First-principles data

CaAu2SiSe4 (space group I222) by PBEsol (remark: doubtful: it relaxed to a cell whose proportions differ from the given one's by over 8%; without LO-TO splitting) => maximum zone-center phonon frequency (no LO-TO splitting) 407 cm^-1
ordered In0.6Sc0.4N (space group C2/m, no. 12), under uniaxial strain of +3% in the [001] direction by PBEsol => electron effective mass m* 0.17 mₑ
Hf4N2O5 (space group I4cm) by HISS (remark: without LO-TO splitting) => maximum zone-center phonon frequency (no LO-TO splitting) 816 cm^-1
CSe2 (space group Pa-3, no. 205), P = 1.5 GPa by vdW-DF2 => directionally averaged hole effective mass (harmonic mean) 1.055 mₑ
Ta7Co (space group Pm-3) by SevenNet-0 (machine-learned potential) => enthalpy of formation 0.01 eV atom⁻¹
InCoMn (space group I4mm, no. 107) by LDA => orbital moment m_orb of the most strongly magnetic element 0.027 Bohr magnetons
Cu4IrNb (space group F-43m, no. 216) by HSE06 => cell volume per atom 12.7 Å^3/atom
In2SnSTe2 (space group P3m1) by r2SCAN => mean density of states in a window of roughly ±0.2 eV centred on EF 0.257 states/eV per atom
TaLaSr2O6 (space group C2/m, no. 12), -3% (001) biaxial strain by MACE-MPA-0 (machine-learned potential) => energy relative to the unstrained structure 14.75 meV/atom, mean in-plane stress (negative in compression) -5.126 GPa
MnP-type ZrTe (space group Pnma) by OFR2 => calculated E_gap 0.00 eV
MnSbS2Br (space group C2/m), -2% biaxial strain in the (001) plane by PBEsol => calculated E_gap 0.16 eV
Cu14MoV (space group Imm2, no. 44) by r²SCAN+rVV10 => total magnetic moment per atom 0.16 μ_B/atom
Ta2Ru3IrCo2 (space group Pmm2) by SevenNet-0 (machine-learned potential) => lowest zone-center optical phonon frequency (negative if imaginary) 72.87 cm^-1
WTiRb2N4 (space group I-4, no. 82), +2% biaxial strain in (001), no Poisson relaxation by PET-OMat-S (machine-learned potential) => energy relative to the unstrained structure 5.355 meV/atom, mean in-plane stress (negative in compression) 2.103 GPa
Ag4Ni2PtCo (space group I4mm, no. 107) by r2SCAN => mean density of states in a window of roughly ±0.2 eV centred on EF 0.653 states/eV per atom, spin polarization P close to the Fermi level -41.92 %, C11 127.0 GPa, C12 164.3 GPa, C13 118.3 GPa, C33 173.5 GPa
CoNi3Se2S2 (space group Cmm2) by r2SCAN => total magnetic moment per atom 0.19 μ_B/atom